DFT results

Q: What does AMSET without the carriers' screening of phonons (r2SCAN's bands fitted to HSE06's, with spin-orbit coupling) give for GaSbTe in Pnma, no. 62 (temperature: 900, bands: hse06, carriers: holes, doping: 19)?
A: The Seebeck coefficient with 10¹⁹ holes per cm³ at 900 K by AMSET is 398 μV/K, the peak power factor with holes at 900 K by AMSET is 6.7 μW/(cm K²), the peak power factor with holes at 900 K by AMSET along the best axis is 14.9 μW/(cm K²), the ratio of the best axis's peak power factor with holes at 900 K by AMSET to the worst axis's at that doping is 25.6 and the peak figure of merit with holes at 900 K for an assumed lattice is 0.52.

Q: What does AMSET without the carriers' screening of phonons (r2SCAN's bands fitted to HSE06's, with spin-orbit coupling) give for tin arsenide (Sn3As4) in P-43m, no. 215 (temperature: 900, bands: hse06, carriers: holes, doping: 19)?
A: The Seebeck coefficient with 10¹⁹ holes per cm³ at 900 K by AMSET is 542 μV/K, the peak power factor with holes at 900 K by AMSET is 95.2 μW/(cm K²), the peak power factor with holes at 900 K by AMSET along the best axis is 95.2 μW/(cm K²), the ratio of the best axis's peak power factor with holes at 900 K by AMSET to the worst axis's at that doping is 1.0 and the peak figure of merit with holes at 900 K for an assumed lattice is 3.23.

Q: What does AMSET without the carriers' screening of phonons (r2SCAN's bands fitted to HSE06's, with spin-orbit coupling) give for magnesium cadmium antimonide (MgCdSb2) in P2_12_12_1, no. 19 (temperature: 900, bands: hse06, carriers: holes, doping: 19)?
A: The Seebeck coefficient with 10¹⁹ holes per cm³ at 900 K by AMSET is 377 μV/K, the peak power factor with holes at 900 K by AMSET is 20.5 μW/(cm K²), the peak power factor with holes at 900 K by AMSET along the best axis is 25.1 μW/(cm K²), the ratio of the best axis's peak power factor with holes at 900 K by AMSET to the worst axis's at that doping is 1.6 and the peak figure of merit with holes at 900 K for an assumed lattice is 1.10.

Task: estimate the AMSET without the carriers' screening of phonons (r2SCAN's bands fitted to HSE06's, with spin-orbit coupling) result for chromium zirconium iodide (CrZr6I12) in R-3, no. 148 (temperature: 900, bands: hse06, carriers: holes, doping: 19).
Answer: Seebeck coefficient with 10¹⁹ holes per cm³ at 900 K by AMSET 582 μV/K, peak power factor with holes at 900 K by AMSET 0.2 μW/(cm K²), peak power factor with holes at 900 K by AMSET along the best axis 0.2 μW/(cm K²), ratio of the best axis's peak power factor with holes at 900 K by AMSET to the worst axis's at that doping 1.1 and peak figure of merit with holes at 900 K for an assumed lattice 0.02